FeRu3P4 in C2; DFT-PBEsol; vt (polycrystal) 2.515 km/s; Debye temperature from elastic wave velocities 361.3 K
MgCd2SSe2 in Cmc2_1; DFT-PBEsol; vt (polycrystal) 1.830 km/s; Debye temperature from elastic wave velocities 206.8 K
La2PdPtSi2 in Pc; MACE-MPA-0 (machine-learned potential); vt (polycrystal) 1.846 km/s; Debye temperature from elastic wave velocities 218.6 K
Sr4AgAu3Bi4 in P-43m; DFT-HSE06; vt (polycrystal) 1.469 km/s; Debye temperature from elastic wave velocities 157.1 K
Y5ScGa2O2 in Amm2; MACE-MPA-0 (machine-learned potential); vt (polycrystal) 2.880 km/s; Debye temperature from elastic wave velocities 347.8 K
Ta3V3Si2 in R32; DFT-r2SCAN; vt (polycrystal) 2.532 km/s; Debye temperature from elastic wave velocities 345.6 K
Cu2ZnIn2Se2S3 in Cm; MACE-MPA-0 (machine-learned potential); vt (polycrystal) 2.137 km/s; Debye temperature from elastic wave velocities 251.3 K
Ca2Sn2SeS3 in I4/mmm; DFT-PBEsol; vt (polycrystal) 2.735 km/s; Debye temperature from elastic wave velocities 314.6 K
Rb2KNb3O9 in P3m1; DFT-PBEsol; vt (polycrystal) 2.621 km/s; Debye temperature from elastic wave velocities 371.2 K
PtAuAg2 in Pmm2; DFT-PBEsol; vt (polycrystal) 1.671 km/s; Debye temperature from elastic wave velocities 222.0 K
La5ScAs2S in Cm; SevenNet-l3i5 (machine-learned potential) (remark: doubtful: it relaxed to a cell whose proportions differ from the given one's by over 8%); vt (polycrystal) 1.716 km/s; Debye temperature from elastic wave velocities 185.8 K
Mn2Cr6Co in Immm; MEAM (force field) (remark: doubtful: it relaxed to a cell whose proportions differ from the given one's by over 8%); vt (polycrystal) 2.709 km/s; Debye temperature from elastic wave velocities 396.8 K